Computed values

With r2SCAN, we obtain for Nb$_7$Ge (Pmna, #53) a net magnetic moment μ of 0.00 Bohr magnetons per atom. With r2SCAN+rVV10, we obtain for YSbSe$_4$ (P2$_1$/m, #11) a ΔE$_f$ of -1.01 eV atom⁻¹. With r2SCAN+U, we obtain for Fe3O4 (Imma) a saturation magnetization of 0.61 T and an energy of the lowest non-ferromagnetic order relative to the ferromagnetic state of -179 meV per magnetic atom. As measured, Fe3O4 (spinel, Fd-3m) has a saturation magnetisation of 0.6 T (293 K). With r2SCAN+rVV10, we obtain for NbSn$_2$SiS$_6$ (P1, #1) a crystal density of 3.99 g/cm^3, an energy above the lowest-energy combination of other phases of 38 meV atom⁻¹, an E$_{coh}$ of 4.48 eV atom⁻¹ and a total DOS at the Fermi energy of 0.36 per eV per atom. With r2SCAN, we obtain for Tc$_4$Ti$_4$Sr$_7$BaO$_{24}$ (P4/mmm, #123) a shear modulus of 110 GPa and a Young modulus of 277 GPa. With r2SCANh, we obtain for Y4Co3MnO14 (R-3m) a net magnetic moment μ of 0.00 Bohr magnetons per atom. Calculations on InScSe$_3$ (P2/c, #13) with r2SCAN+rVV10 yield a crystal density of 5.30 g/cm^3, an energy above the lowest-energy combination of other phases of 18 meV atom⁻¹ and an E$_{coh}$ of 4.30 eV atom⁻¹. Calculations on VNiF$_4$ (I4/mmm, #139) with r2SCAN+U yield a net magnetic moment μ of 0.00 Bohr magnetons per atom. With PET-MAD, harmonic, on a structure that the potential relaxed and DFT didn't, we obtain for Sc$_2$LaN$_3$ (P2$_1$/m, #11) a lowest zone-center optical phonon frequency (MLIP, imaginary shown as negative) of 25 cm^-1, a highest Γ-point phonon frequency without LO-TO splitting (machine-learning potential) of 629 cm^-1, a lowest phonon frequency at cell-doubling wavevectors from a machine-learning potential (negative if imaginary) of 15 cm^-1, a largest imaginary phonon frequency from a machine-learning potential (given as negative, 0 if none) of 0 cm^-1, a phonon ω$_{max}$ (MLIP) of 660 cm^-1 and an average phonon frequency from a machine-learning interatomic potential of 330 cm^-1. With r2SCAN, we obtain for Fe$_4$TiZr (F$\bar{4}$3m, #216) a crystal density of 7.11 g/cm^3, an energy above the lowest-energy combination of other phases of 0 meV atom⁻¹, an E$_{coh}$ of 5.05 eV atom⁻¹ and a total DOS at the Fermi energy of 0.66 per eV per atom. Calculations on WCrO$_4$ (C2/m, #12) with r2SCANh yield a calculated electronic band gap of 1.66 eV. Calculations on VAg$_2$LiO$_4$ (P$\bar{1}$, #2) with r2SCAN yield a calculated electronic band gap of 1.71 eV. With r2SCAN, we obtain for KTlBiF6 (Cmmm) a shear modulus of 28 GPa and a Young modulus of 73 GPa. With r2SCAN, we obtain for FeF$_4$ (P2$_1$2$_1$2, #18) a net magnetic moment μ of 0.00 Bohr magnetons per atom. With r2SCAN, we obtain for CuMnP(30$\bar{3}$2) surface (P$\bar{6}$2m, #189) an E$_{surf}$ of 0.94 J/m2. Calculations on Y2ScNi2Bi5 (Pm) with r2SCAN+rVV10 yield a volume per atom of 25.6 A^3/atom. Calculations on CuLa$_3$O$_5$ (P$\bar{1}$, #2) with r2SCAN yield a crystal density of 6.13 g/cm^3 and an energy above the lowest-energy combination of other phases of 34 meV atom⁻¹. With r2SCAN+U, we obtain for MoCuO$_4$ (Cmcm, #63) a crystal density of 4.84 g/cm^3 and an energy above the lowest-energy combination of other phases of 49 meV atom⁻¹. Calculations on WCrCoCaSe$_6$ (P3m1, #156) with r2SCAN yield a volume per atom of 21.3 A^3/atom. Calculations on BaCu2O3 (I41/amd) with r2SCAN+U yield a B$_0$ of 106 GPa. Calculations on AlGaPt$_4$K$_2$ (I$\bar{4}$, #82) with r2SCAN yield a net magnetic moment μ of 0.00 Bohr magnetons per atom. Calculations on HfMnN$_2$ (P6$_3$mc, #186) with r2SCAN yield a magnetisation with non-collinear order allowed of 0.00 T and a net magnetic moment per magnetic atom with unconstrained spin directions of 0.00 Bohr magnetons. With r2SCAN, we obtain for NbCoSr$_3$N$_4$ (P2$_1$2$_1$2$_1$, #19) (remark: the magnetic order is undecided) a maximum on-site magnetic moment of 1.60 Bohr magnetons, a saturation magnetization of 0.15 T and an energy of the lowest non-ferromagnetic order relative to the ferromagnetic state of 0.0 meV per magnetic atom. Calculations on MnBi$_2$Te$_4$ (R$\bar{3}$m, #166) with r2SCAN+rVV10 yield a ΔE$_f$ of -0.34 eV atom⁻¹. Calculations on VCaSiO$_4$F (C2/c, #15) with r2SCAN+U yield a crystal density of 3.58 g/cm^3 and an energy above the lowest-energy combination of other phases of 35 meV atom⁻¹. With r2SCAN+DMFT at 600 K with a fixed double counting, we obtain for BeCo$_6$Si$_{12}$ (Cm, #8) a magnetic-ion contribution to the states at the poorer edge of the DMFT gap (0 if there is no gap or a wide band sets it) of 0.00 %. With r2SCAN+rVV10, we obtain for TiNb2As5 (C2/m) (no spin) a crystal density of 6.87 g/cm^3, an E$_{coh}$ of 4.87 eV atom⁻¹ and a total DOS at the Fermi energy of 0.137 per eV per atom. With r2SCAN, we obtain for Mo$_3$WN$_6$ (P6$_3$/mcm, #193) a net magnetic moment μ of 0.00 Bohr magnetons per atom. Calculations on ZrCu$_2$O$_3$ (I4/mmm, #139) with r2SCAN yield a net magnetic moment μ of 0.00 Bohr magnetons per atom. With r2SCAN, we obtain for YFeO3 (R3c) a ΔE$_f$ of -2.76 eV atom⁻¹. With r2SCAN, we obtain for Ag2CdGeS4 (Pmn21) a crystal density of 4.78 g/cm^3, an energy above the lowest-energy combination of other phases of -10 meV atom⁻¹ and an E$_{coh}$ of 3.26 eV atom⁻¹. As measured, it has a density of 4.8334 g/cm³ (orthorhombic, Pmn2_1, X-ray density). Calculations on Fe$_3$VTi$_2$ (P6$_3$/mmc, #194) with PBEsol yield a calculated electronic band gap of 0.00 eV.